| Formula | Space group | System | Functional | Remark | Result |
|---|---|---|---|---|---|
| Cu$_8$Ru$_3$Ni | P$\bar{3}$m1, #164 | - | DFT-PBEsol | - | near-Fermi-level density of states (DOS, window half-width ≈ 0.4 eV) 0.743 states/eV per atom; polycrystalline shear modulus in the Voigt-Reuss-Hill approximation 86.16 GPa; polycrystalline Young's modulus (Hill) 227.7 GPa; elastic stiffness c11 375.7 GPa; elastic stiffness c12 160.0 GPa; elastic stiffness c13 124.6 GPa |
| Fe2SiGe | P4/mmm | - | rVV10 | - | near-Fermi-level density of states (DOS, window half-width ≈ 0.4 eV) 0.601 states/eV per atom; frequency of the highest optical mode at Γ in the computed cell 332.8 1/cm; energy relative to the composition-weighted average of FeSi and FeGe in their Pm$\bar{3}$m forms 48.80 meV atom⁻¹ |
| Mo$_3$Nb$_6$ZrHf$_2$ | Cmmm, #65 | - | DFT-PBEsol | - | near-Fermi-level density of states (DOS, window half-width ≈ 0.4 eV) 1.163 states/eV per atom; polycrystalline shear modulus in the Voigt-Reuss-Hill approximation 47.77 GPa; polycrystalline Young's modulus (Hill) 130.8 GPa; frequency of the highest optical mode at Γ in the computed cell 232.2 1/cm; energy relative to the composition-weighted average of HfNb$_2$Mo and ZrNb$_2$Mo in their P4/mmm forms 0.733 meV atom⁻¹; Poisson's ratio ν$_H$ in the Hill approximation 0.369 |
| InRu$_3$V$_2$ | P4/mmm, #123 | - | DFT-HSE06 | - | near-Fermi-level density of states (DOS, window half-width ≈ 0.4 eV) 0.580 states/eV per atom |
| Sr4Ir4CdInSi2 | I4mm | - | DFT-r2SCAN | - | near-Fermi-level density of states (DOS, window half-width ≈ 0.4 eV) 0.375 states/eV per atom; frequency of the highest optical mode at Γ in the computed cell 382.7 1/cm; energy relative to the composition-weighted average of Sr$_2$Ir$_2$InSi and Sr$_2$Ir$_2$CdSi in their P4mm forms 0.793 meV atom⁻¹ |
| Lu6As2PSb3 | C2/m | on the lattice of La6As2PSb3 | DFT-PBEsol | - | near-Fermi-level density of states (DOS, window half-width ≈ 0.4 eV) 0.160 states/eV per atom |
| MoZr$_2$ | Fmmm, #69 | - | HSEsol | - | near-Fermi-level density of states (DOS, window half-width ≈ 0.4 eV) 1.074 states/eV per atom |
| Pd$_4$BaO$_8$ | R$\bar{3}$m, #166 | - | DFT-PBEsol | doubtful: a missing or small moment may come from starting with too little spin, or none | near-Fermi-level density of states (DOS, window half-width ≈ 0.4 eV) 0.824 states/eV per atom |
| AlCo$_3$ZrY | R3m, #160 | - | r2SCAN+rVV10 | - | near-Fermi-level density of states (DOS, window half-width ≈ 0.4 eV) 0.912 states/eV per atom; energy relative to the composition-weighted average of Zr$_2$Co$_3$Al and Y$_2$Co$_3$Al in their R$\bar{3}$m forms 30.69 meV atom⁻¹ |
| Sc2SbAs | P4/mmm | - | r2SCAN+rVV10 | - | near-Fermi-level density of states (DOS, window half-width ≈ 0.4 eV) 0.134 states/eV per atom |
| Mn4Fe2Si3Ge3 | Imm2 | - | HSE12 | - | near-Fermi-level density of states (DOS, window half-width ≈ 0.4 eV) 0.273 states/eV per atom; spin polarization near the Fermi level 5.55 %; maximum spin magnetic moment on a single atom 3.213 Bohr magnetons |
| In$_8$Au$_3$Ni | Pm$\bar{3}$m, #221 | - | DFT-PBEsol | - | near-Fermi-level density of states (DOS, window half-width ≈ 0.4 eV) 0.363 states/eV per atom; frequency of the highest optical mode at Γ in the computed cell 183.4 1/cm |
| Pb$_4$Al$_4$Sc$_3$Y | Cm, #8 | at the lattice parameters of YSc$_3$Al$_4$Ge$_4$ | DFT-PBEsol | - | near-Fermi-level density of states (DOS, window half-width ≈ 0.4 eV) 0.351 states/eV per atom |
| MoTiGeC$_3$ | P3m1, #156 | ε$_{biax}$ = -1.6% in the (0001) plane | DFT (LDA) | - | near-Fermi-level density of states (DOS, window half-width ≈ 0.4 eV) 0.209 states/eV per atom |
| 9R-RuBaO$_3$ | R$\bar{3}$m, #166 | sheared by +1.8% between the [1$\bar{1}$00] and [11$\bar{2}$0] axes | r2SCAN+SOC | - | near-Fermi-level density of states (DOS, window half-width ≈ 0.4 eV) 0.581 states/eV per atom |
| CuZnPt$_2$Ba$_4$Sb$_4$ | Imm2, #44 | ε = -3% along [001], all other strain components zero | DFT-PBEsol | - | near-Fermi-level density of states (DOS, window half-width ≈ 0.4 eV) 0.293 states/eV per atom; E$_{strain}$ 10.13 meV atom⁻¹; uniaxial normal stress (compression negative) -3.876 GPa |
| Nb$_2$TaSi$_3$C$_6$ | P3m1, #156 | - | rMS-RPBEl | - | near-Fermi-level density of states (DOS, window half-width ≈ 0.4 eV) 0.307 states/eV per atom |
| GaCu$_2$Sr | C2/m, #12 | - | DFT-r2SCAN | doubtful | near-Fermi-level density of states (DOS, window half-width ≈ 0.4 eV) 0.499 states/eV per atom |
| Pt$_6$TiSi$_4$ | P$\bar{6}$m2, #187 | - | r2SCAN+SOC | - | near-Fermi-level density of states (DOS, window half-width ≈ 0.4 eV) 0.422 states/eV per atom |
| Zn$_2$MgSbAs | C2/m, #12 | - | DFT-HSE06 | - | near-Fermi-level density of states (DOS, window half-width ≈ 0.4 eV) 0.054 states/eV per atom |
| In$_2$AuAgZr$_8$ | C2/m, #12 | ε$_{biax}$ = +2% in the (001) plane | DFT-r2SCAN | - | near-Fermi-level density of states (DOS, window half-width ≈ 0.4 eV) 0.930 states/eV per atom; average in-plane stress (σ$_{xx}$ + σ$_{yy}$)/2 (tensile > 0) 1.343 GPa |
| PdAuSn4 | P4/mmm | - | MS-B86bl | - | near-Fermi-level density of states (DOS, window half-width ≈ 0.4 eV) 0.424 states/eV per atom |
| Ir$_6$CrTi | P4/mmm, #123 | - | DFT (LDA) | - | near-Fermi-level density of states (DOS, window half-width ≈ 0.4 eV) 0.784 states/eV per atom; spin polarization near the Fermi level 14.51 %; maximum spin magnetic moment on a single atom 0.537 Bohr magnetons |
| Ga$_2$SbBi | I$\bar{4}$2d, #122 | - | PBEsol+D3 | - | near-Fermi-level density of states (DOS, window half-width ≈ 0.4 eV) 0.070 states/eV per atom |